First-principles data

Calculations on the (Se<sub>Si</sub>–N<sub>i</sub>) defect complex in diamond cubic Si (charge +1, Cs symmetry, atom: the defect's N, with 3 Si as neighbours) with DFT-r2SCAN yield an on-site force constant along the stiffest axis (all other atoms fixed) of 46.4 eV/Å², a middle eigenvalue of the on-site force-constant matrix with all other atoms held fixed of 17.1 eV/Å² and a minimum principal value of the onsite force-constant tensor Φ<sub>ii</sub> (all other atoms clamped) of 3.25 eV/Å².